Computed values

When the ordered Sn0.5Ge0.5N(010) surface (Ima2) (3.8 Å thick film) is calculated with GGA-PBEsol, the electron affinity is 4.13 eV.
When a sheet of SnPtS2Se2 is calculated with rev-vdW-DF2, the electron affinity is 4.83 eV.
When a 2D sheet of InAlS3 (Cm) (2L) is calculated with PBE+D3(BJ) (remark: doubtful), the electron affinity is 5.35 eV.
When a sheet of MoSeTe (P-3m1) (1 layer) is calculated with optB88-vdW (remark: doubtful), the electron affinity is 3.06 eV.
When a 2D sheet of ZrSe3 (P21/m) (1 layer thick) is calculated with r2SCAN+rVV10, the electron affinity is 5.04 eV.
As measured, ZrO2 (phase not stated) has an electron affinity of 2.4 eV. We ran r²SCAN on the monoclinic ZrO2(010) surface (5.2 Å thick film) and found that its electron affinity is 1.31 eV.
We ran GGA-PBEsol on a slab cut parallel to the (110) plane of GaSb (approximately 13 Å thick, with As on the outermost Sb sites) and found that its electron affinity is 4.26 eV.
When the (11-20) surface of NaTiAsCl (R3m) (7.0 Å film) is calculated with LDA, the electron affinity is 3.34 eV.
When a 2D sheet of HfTe5 is calculated with RPBE (remark: doubtful: the k-points may have missed a band edge, or a crossing of bands), the electron affinity is 4.23 eV.
We ran LAK on the (001) surface of SnGe2O6 (C2/c) (5.3 Å film) and found that its electron affinity is 5.45 eV.
We ran GGA-PBEsol on the TiSnS4(110) surface (Imma) (12.5 Å thick film) and found that its electron affinity is 5.57 eV.
In the lab, ZnSe (cubic, F-43m) shows an electron affinity of 4.09 eV. When the wurtzite ZnSe(11-20) surface (8.1 Å thick film) is calculated with GGA-PBEsol, the electron affinity is 3.59 eV.